Computed values

tetragonal V4NO (#109)
functional: DFT (PBEsol)
remark: without LO-TO splitting
highest optical phonon frequency at Γ: 727 1/cm

La3NbO7 (Cmcm)
functional: DFT (r2SCAN)
remark: without LO-TO splitting
highest optical phonon frequency at Γ: 809 1/cm

orthorhombic Pd5Co3Ti (#44)
functional: EAM (force field)
remark: without LO-TO splitting
highest optical phonon frequency at Γ: 274 1/cm

tetragonal Pb2OSe (#129)
functional: BEEF-vdW
remark: without LO-TO splitting
highest optical phonon frequency at Γ: 385 1/cm